Simulation summary

[rev-vdW-DF2] PbBeS2 (space group P3m1): average electron effective mass = 0.61 m_0
[r²SCAN] orthorhombic Sb2WO6 (space group Aea2), -2% (010) biaxial strain (remark: doubtful): average electron effective mass = 0.91 m_0
[PBE+rVV10L] trigonal HfSi5C6 (space group P3m1): average electron effective mass = 0.92 m_0
[GGA-PBE] monoclinic BaCdOSe (space group Pm): average electron effective mass = 0.25 m_0
[DFT-LDA] GeSi2O6 (space group C2): average electron effective mass = 0.59 m_0
[GGA-PBEsol] tetragonal Pb2ZrTiO6 (space group P4/mmm), at a pressure of 7.5 GPa (remark: doubtful): average electron effective mass = 0.26 m_0
[GGA-PBE] SnZnTe2, nanosheet, +3% equibiaxial in-plane strain: average electron effective mass = 0.12 m_0
[GGA-PBEsol] LiNbO2 (space group P63/mmc), -3.6% uniaxial strain along [0001], other dimensions held: average electron effective mass = 1.47 m_0
[AM05] cubic LaSnScTiO6 (space group F-43m), keeping the LaSnAlTiO6 lattice: average electron effective mass = 0.74 m_0
[DFT-LDA] LiCuZrS3 (space group Cmcm): average electron effective mass = 0.49 m_0
[PBE+D3(BJ)] hexagonal WMoSe2Te2 (space group P-6m2), +1.5% (0001) biaxial strain: average electron effective mass = 0.65 m_0
[GGA-PBEsol] ScTaO4 (space group I-4m2): average electron effective mass = 0.47 m_0